Calculated properties

We ran HSE06 on Y₄SbS₃ (space group Cmmm) (remark: without LO-TO splitting) and found that its highest-frequency Γ mode without LO–TO splitting is 315 cm^-1.

When Pd₂Al (space group I4/mmm) is calculated with LDA, the density of states N(E) averaged over approximately E_F ± 0.2 eV is 0.324 states/eV per atom.

We ran r²SCAN on Pb₄ZnS₃Se₂ (space group I4mm) and found that its ΔH_f is -0.6 eV/atom.

We ran rev-vdW-DF2 on Li₂SnI₆ (space group R3̄) and found that its calculated E_g^dir is 1.133 eV.